BaTiO3-based perovskite alloy with 1 Sr on the Ba sublattice and 1 Zr on the Ti sublattice per 8 formula units, 1 SQS cell, stress = 0
functional: r2SCAN+rVV10
remark: not checked against measurements
energy relative to 0.875 perovskite BaTiO3 + 0.125 perovskite SrZrO3: -7.7 meV per formula unit